Computed values

Crystal & Symmetry & Functional & Result \\
\hline
CoSc$_{4}$Zr & P4/mmm, No. 123 & r2SCAN & ρλ figure of merit along the worst transport axis 22.3 ×10⁻¹⁶ Ω m²; spin polarization of the current 22 % \\
GaY$_{2}$ & I4/mcm, No. 140 & r2SCAN & ρλ figure of merit along the worst transport axis 26.4 ×10⁻¹⁶ Ω m² \\
ordered Hf$_{1.5}$Zr$_{2.5}$N & Ibam, No. 72 & r2SCAN & ρλ figure of merit along the worst transport axis 28.1 ×10⁻¹⁶ Ω m² \\
FeLaSi$_{2}$ & P$\bar{1}$, No. 2 & r2SCAN & ρλ figure of merit along the worst transport axis 51.3 ×10⁻¹⁶ Ω m² \\
Ag5AuTe6 & P-1 & r2SCAN+rVV10 & ρλ figure of merit along the worst transport axis 64.2 ×10⁻¹⁶ Ω m² \\
LuB2C2 & P4/mbm & r2SCAN & ρλ figure of merit along the worst transport axis 15.9 ×10⁻¹⁶ Ω m² \\
Ag2Zn & I4/mmm & r2SCAN & ρλ figure of merit along the worst transport axis 10.5 ×10⁻¹⁶ Ω m² \\
Pd$_{4}$ScY$_{3}$ & Pmmm, No. 47 & r2SCAN & ρλ figure of merit along the worst transport axis 12.3 ×10⁻¹⁶ Ω m² \\
PdPt$_{2}$Ti$_{2}$ & P4/mbm, No. 127 & r2SCAN & ρλ figure of merit along the worst transport axis 26.5 ×10⁻¹⁶ Ω m² \\
La2PdAu3 & Pmm2 & r2SCAN & ρλ figure of merit along the worst transport axis 18.9 ×10⁻¹⁶ Ω m² \\
AuBi$_{2}$In$_{8}$ & C2/m, No. 12 & r2SCAN & ρλ figure of merit along the worst transport axis 34.3 ×10⁻¹⁶ Ω m² \\
GeMnSc & Pnma, No. 62 & r2SCAN & ρλ figure of merit along the worst transport axis 58.1 ×10⁻¹⁶ Ω m² \\
MnRu$_{3}$Y$_{2}$ & P6$_{3}$/mmc, No. 194 & r2SCAN & ρλ figure of merit along the worst transport axis 32.3 ×10⁻¹⁶ Ω m²; spin polarization of the current 18 % \\
AlFeO$_{4}$ & I4$_{1}$md, No. 109 & r2SCAN+U & ρλ figure of merit along the worst transport axis 125 ×10⁻¹⁶ Ω m² \\
C$_{3}$Nb$_{2}$Ti$_{2}$ & C2/m, No. 12 & r2SCAN & ρλ figure of merit along the worst transport axis 29.9 ×10⁻¹⁶ Ω m² \\
Al$_{8}$Au$_{4}$SiSr & P4mm, No. 99 & r2SCAN & ρλ figure of merit along the worst transport axis 48.8 ×10⁻¹⁶ Ω m² \\